DFT results

We ran r2SCAN meta-GGA on orthorhombic Sr2Ni9Ga [No. 65] and found that its main component Vzz of the EFG tensor at Sr is 5.74 ×10²¹ V/m², its Sr-site field-gradient asymmetry parameter is 0.18, its magnitude of the Sr quadrupole coupling constant is 42.3 MHz, its Sr NQR frequency ν_NQR (highest line) is 7.04 MHz, its main component Vzz of the EFG tensor at Ga is 8.87 ×10²¹ V/m² and its Ga-site field-gradient asymmetry parameter is 0.58.
When monoclinic NaSO2 [No. 13] is calculated with r2SCAN meta-GGA, the calculated band gap is 2.70 eV.
We ran r2SCAN meta-GGA on rhombohedral GaPuF6 [No. 166] and found that its minimum gallium–fluorine bond distance d_min is 1.89 Å and its minimum plutonium–fluorine bond distance d_min is 2.29 Å.
When monoclinic TbHoCl6 [No. 5] is calculated with r²SCAN+rVV10, the formation energy from the elements is -2.68 eV/atom.
We ran r2SCAN meta-GGA on orthorhombic CuScTiS4 [No. 74] and found that its C44 is 45.7 GPa, its C55 is 49.0 GPa and its C66 is 30.3 GPa.
When tetragonal In2BiSb [No. 115] is calculated with r²SCAN+rVV10, the main component Vzz of the EFG tensor at In is 1.17 ×10²¹ V/m², the In-site field-gradient asymmetry parameter is 0.80, the magnitude of the In quadrupole coupling constant is 21.9 MHz, the In NQR frequency ν_NQR (highest line) is 3.46 MHz, the main component Vzz of the EFG tensor at Bi is 1.10 ×10²¹ V/m² and the Bi-site field-gradient asymmetry parameter is 0.00.
When FeSi3 [P21/m] is calculated with r2SCAN meta-GGA, the formation energy from the elements is -0.09 eV/atom.
We ran HSE06 hybrid DFT on trigonal Tl3CdMn2Cl9 [No. 164] and found that its calculated smallest direct band-gap energy Eg,dir is 4.27 eV and its calculated Eg^SOC is 4.24 eV.